Formula  Symmetry  System  Functional  Remark  Result
fluorinated α-Al2O3(1-102), with 8.2 terminal F and 8.2 bridging F per nm²  -  surface F atom (bonded to 2 Al; 1.4 Å below the adsorbate-free surface's top heavy atom) beside reacted HfCl4 (split into Cl3Hf (on F) and Cl (on Al)), coverage 0.82 per nm²  r2SCAN+rVV10  the surface is metastable, as it has a lower form; other products may be lower  shortest F-Al bond distance 1.82 Å; max. F-Al bond distance 1.85 Å
bare tetragonal W2N(001), of the β-Mo2N type  -  ordered monolayer of the thiol C12H26S (R-SH → RS* + ½ H2, R = dodecyl)  r2SCAN+rVV10 on rev-vdW-DF2 geometries  not checked against measurements; the uncoated surface has a lower, rebuilt form; a small difference, which magnifies errors  ΔE_rxn per additional molecule for a coverage change from 3.64 to 5.46 nm⁻² (exothermic if negative) -3.3 eV
post-reactive complex for MoH(O)2I + SiH4 → MoH2(O)2 + SiH3I (ligand exchange, gas phase)  -  singlet state  ωB97M-V//ωB97X-D3(BJ)  not checked against measurements  relative enthalpy ΔH at 298 K (isolated reactants taken as zero) 22.3 kJ/mol
LaAlO3 glass  -  reaction La-O + H2 → La-H + H-O of one molecule with one La-O bond, single 2.79 Å bond chosen for low ETS, 6 O around the attacked La and 4 La around the leaving O, whose other bonds make 87°, 127° and 130° with this one  transition-state theory on r2SCAN+rVV10  not checked against measurements; a learned potential made the glass; the attacked bond doesn't fully break; no tunnelling or back reaction  log10(A/s⁻¹) at 25 °C (ZPE term included in A) 11.8; log10(A/s⁻¹) at 400 °C (ZPE term included in A) 11.7; log10(A/s⁻¹) at 900 °C (ZPE term included in A) 11.6
reaction MoCp(CO)2(NO)(g) + 1/2 CH3CH(CH3)OH(g) → Mo(s) + 1/2 CpH(g) + 1/2 CH3C(CH3)O(g) + 5/8 CH2CHCCH(g) + 3/2 CO2(g) + 1/2 HCN(g) + 1/4 N2(g)  -  -  ωB97M(2) with measured sublimation enthalpies  the same calculation in ωB97M-V missed its lab check  ΔH(298 K) of reaction 0.10 eV
Ru2Al3  I4/mmm  free-standing 0.44 nm thick (110) film, 2 atomic layers  PBEsol on rescaled r2SCAN geometries  not checked against measurements  energy per atom relative to the bulk crystal at 0 K 0.913 eV atom⁻¹; effective surface energy γ_eff at 0 K (excess energy per nominal area) 2.36 J m⁻²
solid Os(C10H22N2)O2 (C10H22N2 has SMILES CC(C)(C)[N-]CC[N-]C(C)(C)C)  -  molecular crystal, space group Pbcn, 4 formula units per primitive cell  r2SCAN+rVV10//rev-vdW-DF2  the same calculation in rev-vdW-DF2 missed its lab check on differences between like compounds  static energy of sublimation ΔE_sub, phonons and molecular vibrations excluded 126.0 kJ/mol; subl. enthalpy (298 K) 121.1 kJ/mol
free-standing (001) slab of polar orthorhombic (Pca21) HfO2 with 6 cation layers  -  polarization along c, 1×2 surface cell, positive and negative polar surfaces bearing 2 OH⁻ and 2 H⁺ respectively, Sm-doped (2 on Hf sites, with 1 O vacancy, per 52 Å² cell), dopants in the surface cation layer on the negative side  LDA on r2SCAN+rVV10 geometries  not checked against measurements  ΔE_sol for host + bixbyite Sm2O3 → Sm-doped host + monoclinic HfO2 -0.655 eV per Sm
InGaZnO4 in the amorphous phase  -  O atom (bonded to 1 Ga and 2 Zn; 2.97 Å from the defect) at an O vacancy (charge +2; the missing O was bonded to 4 Zn; nearest metals Zn at 2.3 Å, Zn at 2.4 Å, Zn at 2.4 Å, Zn at 3.3 Å and Zn at 3.4 Å)  HSE06 on r2SCAN geometries  such values missed their lab check; a learned potential made the glass  ¹⁷O quadrupole coupling C_Q (eQV_zz/h) 4.84 MHz
bilayer of WSiGeN4 (N-Si-N-W-N-Ge-N from the bottom) on WSi2N4 sliding from AbBcBbA BcCaCcB to AbBcBbA CaAbAaC stacking  -  stacking sequence read from the bottom up, capital letters denote anions, lattice-matched by strain  optB86b-vdW  not checked against measurements; this method probably binds layers somewhat too strongly  interlayer binding energy (in AbBcBbA BcCaCcB stacking) 27.38 meV/Å²; sliding barrier (out of AbBcBbA BcCaCcB stacking) 12.67 meV per unit cell; sliding barrier per area (out of AbBcBbA BcCaCcB stacking) 1.702 meV/Å²; sliding barrier (out of AbBcBbA CaAbAaC stacking) 12.63 meV per unit cell
Zr  P6_3/mmc  vacancy-mediated migration of iron, replacing zirconium, with a zirconium-site vacancy as its partner  DFT (r2SCAN)  this method missed its lab check on differences between solutes  diffusion activation energy at the equilibrium vacancy concentration 3.12 eV; activation energy of diffusion at a fixed vacancy concentration 0.83 eV
reactant complex of the gas-phase ligand exchange Sn(N(CH3)2)4 + Zn(C2H5)2 → Sn(N(CH3)2)3(C2H5) + Zn(N(CH3)2)(C2H5)  -  singlet state  PBE0-D3(BJ)//ωB97X-D3(BJ)  not checked against measurements  relative enthalpy ΔH at 298 K (isolated reactants taken as zero) -49.0 kJ/mol
SiHCl3(ads) → SiCl3(ads) + H(ads) on Si-terminated Mo3Si(110), N(CH3)2-precovered at 3.7 nm⁻²  -  A = 1.35 nm²  harmonic transition-state theory on rev-vdW-DF2  this method missed its lab check on clean surfaces' barriers; the layer rearranges into a higher form than its reference, and a lower one may exist; the search may have missed a lower arrangement of the layer; any barrier to entering the layer is left out; may be too fast, as any rise to the separated fragments isn't counted  decadic logarithm of the reactive sticking coefficient at 300 °C in the absence of blocking by the layer -6.6
reaction cyclo[CH(Si)CHCHCHCH]* → (Cp)* + Si* on Ni/Si-terminated NiSi(010) (axes b < a < c)  -  -  r2SCAN+rVV10//rev-vdW-DF2  not checked against measurements  energy of reaction with all species adsorbed separately -0.38 eV
BAs:Ge (F-43m, [Ge] = 1.1×10²¹ cm⁻³, 3.12% of the B sublattice)  -  periodic charge-neutral doping, pristine r2SCAN lattice constants, SOC not included  TASK on r2SCAN geometries  not checked against measurements  Fermi level referenced to the CBM in the charged, jellium-compensated undoped cell with as many conduction electrons 0.313 eV
RuAl  Pm-3m  Y migration by the vacancy mechanism, on Ru's site, paired with a vacancy of Ru  optB86b-vdW on r2SCAN geometries  not checked against measurements  Eb(solute–vacancy), with Eb > 0 for attraction 0.16 eV